We ran ωB97M-V//ωB97X-D3(BJ) on the reaction SeO2F2(g) + e⁻ → SeOF2⁺(g) + O⁻(g) + e⁻ (remark: not checked against measurements; unsure, as CCSD(T) disagrees) and found that its reaction threshold energy from thermochemistry at 0 K is 12.35 eV. We ran B2GP-PLYP-D3(BJ)//ωB97X-D3(BJ) on the gas-phase dissociative electron attachment e⁻ + n-C3F7I → C2F5⁻ + CF2I (parent molecule: heptafluoro-1-iodopropane) (remark: not checked against measurements) and found that its reaction threshold energy from thermochemistry at 0 K is 1.78 eV. When the gas-phase ion-pair process e⁻ + MoF2(NH2) → MoF2⁺ + NH2⁻ + e⁻ is calculated with B2GP-PLYP-D3(BJ)//ωB97X-D3(BJ) (remark: not checked against measurements), the reaction threshold energy from thermochemistry at 0 K is 11.88 eV. When the reaction BH2(OH2)(g) + e⁻ → BH(OH2)⁺(g) + H⁻(g) + e⁻ is calculated with ωB97M-V//ωB97X-D3(BJ) (remark: not checked against measurements; the neutral has a lower form), the reaction threshold energy from thermochemistry at 0 K is 9.62 eV. When the gas-phase dissociative ionization e⁻ + InMe(iBu) → In(iBu)⁺ + CH3 + 2 e⁻ is calculated with B2GP-PLYP-D3(BJ)//ωB97X-D3(BJ) (remark: not checked against measurements), the reaction threshold energy from thermochemistry at 0 K is 7.79 eV. When electron-impact cracking of Ge(SH)3 gas to Ge(SH)2⁺ + SH + 2e⁻ is calculated with r²SCAN-D4//ωB97X-D3(BJ) (remark: not checked against measurements), the reaction threshold energy from thermochemistry at 0 K is 10.29 eV. We ran r²SCAN-D4//ωB97X-D3(BJ) on the gas-phase dissociative electron attachment e⁻ + CuCl(CNMe) → Cu(CNMe) + Cl⁻ (CNMe: methyl isocyanide) (remark: not checked against measurements) and found that its reaction threshold energy from thermochemistry at 0 K is 1.73 eV. We ran ωB97M-V//ωB97X-D3(BJ) on the reaction SiHBr2(g) + e⁻ → SiBr2⁺(g) + H⁻(g) + e⁻ (remark: not checked against measurements) and found that its reaction threshold energy from thermochemistry at 0 K is 10.40 eV. When the BCl2⁻ + H2O channel of dissociative attachment to BCl2(OH2) in the gas phase is calculated with r²SCAN-D4//ωB97X-D3(BJ) (remark: not checked against measurements), the reaction threshold energy from thermochemistry at 0 K is -0.73 eV. We ran ωB97M-V//ωB97X-D3(BJ) on the gas-phase dissociative electron attachment e⁻ + SiH3(OEt) → SiH2(OEt)⁻ + H (remark: not checked against measurements) and found that its reaction threshold energy from thermochemistry at 0 K is 2.55 eV. We ran ωB97M-V//ωB97X-D3(BJ) on the gas-phase dissociative electron attachment e⁻ + TaOBr → TaBr⁻ + O (remark: not checked against measurements; a ground state's spin is unsure) and found that its reaction threshold energy from thermochemistry at 0 K is 6.45 eV. When the gas-phase dissociative electron attachment e⁻ + MoO2Cl2 → MoOCl2⁻ + O is calculated with ωB97M-V//ωB97X-D3(BJ) (remark: not checked against measurements; unsure, as CCSD(T) disagrees), the reaction threshold energy from thermochemistry at 0 K is 3.54 eV.